DFT results

Formula & Symmetry & Theory & Mean distance from the Sc site to its first shell of neighbours [Å] \\
\hline
Sc2SeTe2 & Cm & PBE+D3(BJ) & 2.823 \\
Al1 Ga1 O6 Sc2 & Cm & PBEsol & 2.108 \\
As8 B5 Sc3 & Pm & PBEsol & 2.611 \\
Pt1 Sc4 Zn1 & C2/m & LDA & 3.133 \\